| Crystal | Symmetry | Case | Method | Remark | Result |
|---|---|---|---|---|---|
| 8-cation-layer free-standing (100) slab of NaCl-type MgO (Fm-3m) | - | 2×2 slab, 2 NH replacing as many O per surface per 35 Å² cell | LDA on r²SCAN+rVV10 geometries | not checked against measurements | surface formation energy (mean of both faces, relative to the crystal and free NH3 and H2O at 0 K) 2.68 J/m2; energy relative to the bulk rock salt (Fm-3m) phase and free NH3 and H2O at 0 K 366.3 meV per cation; surface functionalization energy per O replaced by NH (from the bare film, reactant NH3, byproduct H2O, negative if downhill) 1.624 eV |
| Si3N4/GaN structure with polar interfaces | - | Si atom (bonded to 3 N at 1.73 to 2.10 Å and 1 Ga at 2.52 Å; 2.5 Å from the defect's centre; 1.7 Å into the amorphous Si3N4 from the interface at the Ga face (0001) of GaN) at a Ga dangling bond (backed by three N) (charge -1; 0.5 Å into the GaN from the interface at the Ga face (0001) of GaN) in a stack | HSE06 ΔSCF | atoms' shifts narrowly missed their lab check; one small model of the interface; the defect has rebonded away from its first site; the frozen core made Si's shifts 12% too large in test molecules | Si 2p CLS vs. the same atom with the defect absent -1.47 eV |
| NH3 adsorbed on Si(100)-(2×1), with one H on each dimer atom | - | coverage 0.85 per nm², intact | RPA@PBEsol//r²SCAN+rVV10 | not checked against measurements | energy of adsorption, negative when adsorption is favorable -0.18 eV |
| beta-silicon nitride | P63/m, hexagonal | Sb replacing N, N site with 3 Si ligands, mean bond length 1.74 Å, net spin moment 1 μB when the charge is -1 and 0 μB when it is -2, metastable geometry at charge -2 | HISS | it has rearranged away from the named sites; one charge is never the lowest (negative U); such barriers missed their lab check, and real ones can be far lower | height of the crossing point above the initial-state minimum in the configuration coordinate diagram, electron capture at q = -1 0.00 eV; activation barrier for capture of an electron at charge -1, Marcus model 0.01 eV; non-radiative hole-capture barrier by Marcus theory, starting from charge state -2 1.97 eV |
| cubic nickel monoaluminide | Pm-3m, cubic | C bound to the Ni vacancy, C coordinated by 1 Ni and 4 Al, vacancy formation energy included, C referenced to diamond and removed Ni to elemental Ni | r²SCAN+rVV10 on rescaled r²SCAN geometries | not checked against measurements | solution energy without ZPE correction 3.82 eV |
| MeOH adsorbed on 4H-SiC(0001), with one OH on each top Si atom | - | coverage 1.02 × 10¹⁴ cm⁻², molecular state | rev-vdW-DF2//r²SCAN+rVV10 | not checked against measurements; an idealized termination | energy of adsorption, negative when adsorption is favorable -0.48 eV |
| gaseous GaMe2(dmae)⁺ | - | doublet, cation of: (2-dimethylaminoethoxo)dimethylgallium | ωB97X-D3(BJ) | - | shortest centre–ligand Ga–C bond distance 1.938 Å; maximum Ga–C distance (central atom to ligand) 2.310 Å; distance between Ga and O 1.787 Å; distance between Ga and N 2.040 Å; carbon–gallium–carbon angle 101 degrees; smallest angle subtended at gallium by its carbon and nitrogen neighbours 105 degrees |
| [Ru(C6H4O2)(H2O)4](aq) | - | octahedral, singlet, ligand bound by 2 phenolic O; ligand, in any protonation state: catecholate | B3LYP-D4/C-PCM with no outer waters | - | maximum harmonic frequency ω_max 3816 cm^-1 |
| wurtzite AlN alloyed with Sc at 8.33% of the cation sites | - | σ = 0, Al44Sc4N48 SQS (one configuration), homogeneous P reversal, wurtzite → h-BN-like → inverted wurtzite | LDA | not checked against measurements | polarization switching barrier 147.9 meV per formula unit; energy of the switched state relative to the initial state, with the dopant sites unchanged 0.0 meV per formula unit |
| SiBr2Cl2 adsorbed on the Si-terminated HfSi(210) surface (b < c < a) | - | - | optB88-vdW//rev-vdW-DF2 | the same calculation in rev-vdW-DF2 missed its lab check | E_ad (negative = bound) -0.92 eV; formation energy relative to HCl(g), SiH4(g), HBr(g) and H2(g) -4.08 eV |
| c-CH2CH2CHCHCH on HfN(100) with mixed Hf/N termination | - | - | rev-vdW-DF2 | this method missed its lab check; the program warned about an electronic state | ΔE_form (ref. CH4(g) and H2(g)) 3.89 eV |
| C-type yttria | - | interstitial H atom paired with an O interstitial, charge -1, atom: O with 4 Y at 2.18 to 2.31 Å and 1 O at 2.65 Å, 2.7 Å from the defect | HSE06 ΔSCF on r²SCAN geometries | such values missed their lab check | O 1s core-level shift relative to the perfect crystal -0.48 eV |